Calculated properties

At the LDA level, the As3 Y2 Zr1(1 0 0) surface [I4/mmm, No. 139] (8.0 Å slab) (remark: doubtful: it includes the strain energy of another functional's geometry) shows an E$_{surf}$ of 1.5 J/m^2.

According to r2SCAN+rVV10, Al2 As3 In1 [Pmn2$_{1}$, No. 31] has a formation energy of -0.5 eV per atom.

According to r2SCAN+D3(BJ)-ATM, barium yttrium tantalate (Ba$_{2}$YTaO$_{6}$) [I4/m, No. 87] has a V/N of 15 Å³/atom.

According to PBEsol, the point defect V$_{\mathrm{W}}^{0}$ (site 6 of 6) in Ta1 W14 Zr1 [Cmmm, No. 65] (relative to the pure elements, supercell of 32 atoms) has an energy of formation of 3.7 eV.